Calculated properties

formula  functional  equilibrium interfacial distance d0 [Å]
interface between Ir(001) and HfO2(210) (polar orthorhombic hafnia type)  r2SCAN+rVV10  2.08
Ni(111) on SrSnO3(001) (orthorhombic perovskite structure)  r2SCAN+rVV10  1.29
interface between Mo(110) and TiO2(101) (rutile type)  r2SCAN+rVV10  1.46
interface between TiN(001) and lithium niobate-type LiNbO3(11−20)  r2SCAN+rVV10  1.92
interface between NiAl(110) and ZrO2(−111) (baddeleyite type)  r2SCAN+rVV10  1.60
Ni(001) on In2O3(01−12) (corundum structure)  r2SCAN+rVV10  1.64
Cu(001) on TiO2-ended BaTiO3(001) (cubic perovskite structure)  r2SCAN+rVV10  2.02
interface between Ta(110) and TiO2(101) (rutile type)  r2SCAN+rVV10  1.43
interface between V(110) and rock salt-type MgO(110)  r2SCAN+rVV10  2.24
interface between Mo(110) and M′-fergusonite-type YTaO4(010)  r2SCAN+rVV10  1.93
Ag(111) on CaSnO3(001) (orthorhombic perovskite structure)  r2SCAN+rVV10  2.07
interface between Ta(110) and ZrO2-terminated cubic perovskite-type BaZrO3(001)  r2SCAN+rVV10  2.10
interface between Pt(001) and rutile-type SnO2(100)  r2SCAN+rVV10  1.45